Simulation summary

a free-standing (010) film of 6 cation layers cut from non-polar orthorhombic (Pbcn) Hf0.5Zr0.5O2, indexed on a 4.9 × 5.7 × 5.2 Å cell, Hf and Zr in alternate planes, with 2 H2O taken up on each face per 26 Å² cell by r2SCAN+rVV10 (remark: not checked against measurements; it may have no barrier to the lower form; sensitive to the arrangement of H; only metastable) → relative change in interlayer spacing from the bulk value for cation layers 1 and 2 (layer 1 at the face with the higher vacuum level) 1.4 %, relative change in interlayer spacing from the bulk value for cation layers 2 and 3 (layer 1 at the face with the higher vacuum level) 0.6 %, relative change in interlayer spacing from the bulk value for cation layers 3 and 4 (layer 1 at the face with the higher vacuum level) 0.3 %, relative change in interlayer spacing from the bulk value for cation layers 4 and 5 (layer 1 at the face with the higher vacuum level) 0.5 %, relative change in interlayer spacing from the bulk value for cation layers 5 and 6 (layer 1 at the face with the higher vacuum level) 1.1 %
isolated slab with 6 metal-atom layers built from bulk P42/nmc HfO₂ in the (110) orientation, planes indexed using lattice constants 3.6, 3.6, 5.2 Å, after adsorption of 2 NH₃ on each face of the 26 Å² cell by r2SCAN+rVV10 (remark: not checked against measurements; the film left that phase as it relaxed, and what it became depends on the search; the phase may yet survive in DFT) → expansion (+) or contraction (−) of the 1–2 cation layer spacing relative to bulk (numbering starts at the outermost layer, both faces averaged) 4.1 %, expansion (+) or contraction (−) of the 2–3 cation layer spacing relative to bulk (numbering starts at the outermost layer, both faces averaged) 4.6 %, expansion (+) or contraction (−) of the 3–4 cation layer spacing relative to bulk (numbering starts at the outermost layer, both faces averaged) 4.4 %
unsupported (110) nanosheet comprising 5 cationic layers of orthorhombic Pca21-ZrO₂, polar along c, both faces bare by r2SCAN+rVV10 (remark: this method missed its lab check) → relative change in interlayer spacing from the bulk value for cation layers 1 and 2 (layer 1 at the face with the higher vacuum level) -9.3 %, relative change in interlayer spacing from the bulk value for cation layers 2 and 3 (layer 1 at the face with the higher vacuum level) 1.9 %, relative change in interlayer spacing from the bulk value for cation layers 3 and 4 (layer 1 at the face with the higher vacuum level) 5.3 %, relative change in interlayer spacing from the bulk value for cation layers 4 and 5 (layer 1 at the face with the higher vacuum level) -15.1 %